First-principles data

Crystal  Space group  Theory  Result
tetragonal Cu2 La1 O2 Pu1 Te2  P4mm  DFT (r2SCAN)  shortest Pu–O bond length 2.35 Å; shortest La–O bond length 2.41 Å; shortest Cu–Te bond length 2.64 Å
hexagonal Al1 Cu1 Hf1 Ni1  P63mc  DFT (r2SCAN)  shortest Ni–Al bond length 2.45 Å; shortest Cu–Al bond length 2.51 Å; shortest Hf–Cu bond length 2.65 Å
triclinic C17H13FN2OS  P-1  r2SCAN+rVV10  shortest C–S bond length 1.66 Å
SrCuF6  R-3m  DFT (r2SCAN)  shortest Cu–F bond length 1.82 Å; shortest Sr–F bond length 2.63 Å
Rb2SrI2Cl2  I4/mmm  r2SCAN+rVV10  shortest Sr–Cl bond length 2.78 Å; shortest Sr–I bond length 3.22 Å; shortest Rb–I bond length 3.61 Å
rhombohedral La3 Ni8 Rh1  R-3m  DFT (r2SCAN)  minimum Ni–Ni interatomic distance 2.43 Å; shortest Ni–Rh bond length 2.70 Å; shortest La–Ni bond length 2.90 Å
Ba2Pt4InAs3  P-4m2  DFT (r2SCAN)  shortest Pt–As bond length 2.57 Å; shortest Pt–In bond length 2.68 Å; shortest Ba–Pt bond length 3.41 Å
monoclinic Mn1 O8 Rb1 S2  C2/m  r2SCAN+U  shortest S–O bond length 1.45 Å; shortest Mn–O bond length 1.95 Å; shortest Rb–O bond length 3.01 Å
triclinic Mn3 O6 Pa1  P1  r2SCAN+U  shortest Mn–O bond length 1.94 Å; shortest Pa–O bond length 2.11 Å
orthorhombic Cs1 Hg1 La1 S3  Cmcm  r2SCAN+rVV10  shortest Hg–S bond length 2.48 Å; shortest La–S bond length 2.90 Å; shortest Cs–S bond length 3.50 Å
orthorhombic Ti1 V6 W5  Immm  DFT (r2SCAN)  shortest V–W bond length 2.64 Å; shortest Ti–V bond length 2.68 Å
NaIn3S5  Pbam  DFT (r2SCAN)  shortest In–S bond length 2.52 Å; shortest Na–S bond length 2.85 Å